* Mo(110) surface covered by half a monolayer of oxygen on triply coordinated sites in a (2×1) pattern, reaction H2 → H* + H* (with one H going to the surface's O), lateral cell area: 1.12 nm²: rev-vdW-DF2//r2SCAN+rVV10 (remark: not checked against measurements) ΔE$_{rxn}$ (separated reactants → adsorbed products) -0.17 eV
* dissociation step *Ru(CO)$_2$ → *Ru(CO) + *CO on the (0001) facet of Ru: r2SCAN+rVV10//rev-vdW-DF2 (remark: this method puts whole depositions too far uphill) reaction energy with each species adsorbed separately 0.25 eV